With r2SCAN+rVV10, we obtain for a 2D slab of HfVS4 (P2/m) (2L) a net magnetization of 0.2 Bohr magnetons per atom.

Calculations on Sc3InN4 (Pm-3m) with PBE yield a modulus of rigidity (Hill average) of 127.5 GPa, a Hill-averaged Young's modulus of 310.4 GPa, an alloy formation enthalpy from the Fm-3m parent compounds InN and ScN of 60.91 meV per atom, a Hill-averaged Poisson ratio of 0.217, a longitudinal acoustic velocity (polycrystalline average) of 8.177 km/s and an isotropic aggregate VS of 4.915 km/s.

With MS2, we obtain for the InGaAlP3(010) surface (Cm) (4.0 Å thick film) a calculated Eg (direct) of 2.438 eV.

With r²SCAN, we obtain for Ge2S3Se (P1) an ε(0) of 8.

Calculations on the SnGeO4(100) surface (I-4m2) (3.9 Å thick film) with PBEsol yield an ionization potential (IP) of 7.5 eV.

Calculations on a sheet of InSe (R3m) (2 layers) with r2SCAN+rVV10 yield an ionization potential (IP) of 5.9 eV.

With PBEsol, we obtain for a neutral In vacancy (next to 6 Te) in In4Te3 (R-3m) (28-atom cell, In-rich) (remark: doubtful) a formation energy E_f of 0.3 eV.

Calculations on Ta4W2CN5 (Pm) with PET-OMat-S (machine-learned potential) yield an atomic volume of 11 Å^3/atom.